Within HSE06, Sc_Hf–Ti_Hf in ferroelectric orthorhombic HfO2 (remark: the host may rearrange around Sc_Hf–Ti_Hf(+2); another spin is within 0.1 eV) is found to have a total magnetisation (charge state +2) of 3 Bohr magnetons.
B_C–C_i in 4H-SiC was studied in HSE06 (remark: B_C–C_i(+3) has rearranged away from the named sites), where its total magnetisation (charge state +3) equals 0 Bohr magnetons.
Within HSE06, Mg_Ga–Ga_i in alpha-GaN (remark: Mg_Ga–Ga_i(+2) has rearranged away from the named sites) is found to have a total magnetisation (charge state +2) of 0 Bohr magnetons.